First-principles data

Q: What does PBEsol give for C diffusion along the Σ5(310)[001] symmetric tilt GB in bcc Mo (remark: the same calculation in r2SCAN missed its lab check)?
A: The interstitial C migration energy along [001] is 1.68 eV and the interstitial C migration energy along [1$\bar{3}$0] is 1.68 eV.

Q: What does r²SCAN with semicore states give for an O atom (bonded to 1 In and 2 Ga at 1.84 to 2.17 Å) (the higher in coupling of 2 such) in amorphous indium gallium oxide with an atomic In:Ga ratio of 1:2 (sample 1, generated by quenching, no defect introduced) (remark: such values missed their lab check; a learned potential made the glass)?
A: The ¹⁷O QCC (C_Q) is 4.38 MHz.

Q: What does r²SCAN on HSE06 geometries give for a Sc$_{Si}$ center in quartz (silicon dioxide) (P3$_{2}$21, #154) (charge +1, spin 1, about C1 symmetry, nucleus: Si with 4 O at 1.59 to 1.67 Å, 3.96 Å from the atom with the most spin) (remark: a lower, rearranged state exists; the isotropic part lacks core polarization)?
A: The ²⁹Si isotropic hyperfine coupling constant is 17.6 MHz and the ²⁹Si anisotropic hyperfine parameter b (with A∥ = a + 2b) is -0.49 MHz.

Task: estimate the ωB97M-V//ωB97X-D3(BJ) result for the oxidative addition reaction Co(CO)$_{2}$(NO) + HI → CoHI(CO)$_{2}$(NO) in the gas phase (remark: this method missed its lab check on transition metals' reaction enthalpies; spin-contaminated; the path may end in a higher isomer of the product).
Answer: enthalpy change from reactants to products at 298 K -60.5 kJ mol⁻¹, ΔG of reaction at 100 °C and 1 bar -2.1 kJ mol⁻¹, ΔG of reaction at 200 °C and 1 bar 14.1 kJ mol⁻¹, ΔG of reaction at 300 °C and 1 bar 30.3 kJ mol⁻¹ and ΔG of reaction at 400 °C and 1 bar 46.5 kJ mol⁻¹

Q: What does rev-vdW-DF2 give for the reaction Ti(N(CH3)2)2(NH)Cl* → Ti(N(CH3)2)2NCl* + H* on N/Ti-terminated TiN(100) (remark: this method missed its lab check)?
A: The activation barrier relative to the adsorbed reactant is 1.58 eV.

Task: estimate the rev-vdW-DF2 result for the dissociation of SiHCl$_{2}$* into SiHCl* and Cl* on the Si-terminated HfSi(210) surface (lattice parameters b < c < a) (remark: this method missed its lab check).
Answer: activation barrier relative to the adsorbed reactant 0.11 eV

Task: estimate the transition-state theory on rev-vdW-DF2//r²SCAN+rVV10 result for MoF6 adsorbed on a full inhibitor layer of acetic acid (bound by AcOH + OH* → C2H3O2* + H2O; 5.4 per nm²), less one molecule per cell, on non-crystalline Al$_{2}$O$_{3}$ with 7.2 surface OH groups per square nanometer (supercell area 1.11 nm², p$_{gas}$ = 10 Pa) (remark: not checked against measurements; one patch of a glass that a learned potential made; the reference layer relaxed to a lower form; the slab has a lower form; with estimated vibrations).
Answer: base-10 logarithm of the equilibrium fractional coverage of the intact adsorbate at 400 °C, without reactions -9.5

Q: What does rev-vdW-DF2 on r²SCAN+rVV10 geometries give for one Ir atom on free-standing graphene with a single C vacancy (remark: the same calculation in r2SCAN+rVV10 missed its lab check)?
A: The binding strength at the deepest site, measured from the isolated atom (positive if bound) is 9.47 eV, the saddle-point energy for passing through, measured from the free-atom limit is -6.03 eV, the most favorable site energy, adatom on the perfect sheet as reference is -7.96 eV and the E$_{TS}$ for penetration vs. adatom on the pristine sheet is -4.52 eV.